## Rb3Bi2PuS6 (space group C2/m, #12)
r2SCAN+rVV10 results
electrons per atom (filled shells, Rb 4p): 6.0
band centre from the valence band top (filled shells, Rb 4p): -11.47 eV
electrons per atom (filled shells, Bi 6s): 2.0
band centre from the valence band top (filled shells, Bi 6s): -10.48 eV
electrons per atom (filled shells, Bi 6p): 2.1
electrons per atom (filled shells, Pu 6d): 2.0

## K4CeAc3O8 (space group R-3m)
r2SCAN+U results
nearest neighbours (Ce–O): 2.46 Å
nearest neighbours (Ac–O): 2.52 Å
nearest neighbours (K–O): 2.89 Å

## ScHfGaGe3 (space group Amm2, #38)
r2SCAN results
colour CIELAB (L*): 78
colour CIELAB (a*): 2
colour CIELAB (b*): -1
colour CIELAB (C*): 2

## Ru2NbGe (space group I4/mmm, #139)
r2SCAN results
reflectance (450 nm): 61 %
reflectance (550 nm): 57 %
reflectance (633 nm): 53 %
reflectance (650 nm): 53 %